1. CaPtSiGe2 in I4mm, Cd substituting for Ca, 1 in 5: DFT-LDA density of states within about 0.4 eV of the Fermi energy 0.339 states/eV per atom